Simulation summary

DFT-LDA run on GaAl₃P₃As in #160, using the GaAl₃P₃Sb cell parameters (remark: doubtful) finished: electron band mass = 0.34 m_e
DFT (PBEsol) run on Na4K2I5Cl in C2/m, +1.2% shear strain between [010] and [001] finished: electron band mass = 0.30 m_e
HSE12s+SOC run on C6H8Cl2N2Pt in P2/c finished: electron band mass = 1.35 m_e
DFT (PBEsol) run on α-cristobalite germanium dioxide finished: electron band mass = 0.45 m_e